Simulation summary

| Formula | Space group | Functional | Result |
|---|---|---|---|
| C13H15Cl2NO2 | P-1 | HSE06 | calculated bandgap 2.6 eV |
| tetragonal Pd4CuAg3 | I4/mmm | r2SCAN | optical dielectric constant (real part, 633 nm) -7.6; imaginary part of the dielectric constant at a wavelength of 633 nm 15 |
| Bi3V16O32 | P1 | r2SCAN+U | first-neighbor distance r(V–O) 1.76 Å; first-neighbor distance r(Bi–O) 2.22 Å |
| orthorhombic Sr2AuIn2 | Amm2 | r2SCAN | Drude plasma energy ħΩ_p 4.33 eV; RMS Fermi velocity 6.90 ×10⁵ m/s; ρ0λ product 19.1 ×10⁻¹⁶ Ω m²; lowest Drude plasma frequency 2.92 eV; ħω_p (max) 5.17 eV; ρ × λ (best axis) 14.2 ×10⁻¹⁶ Ω m² |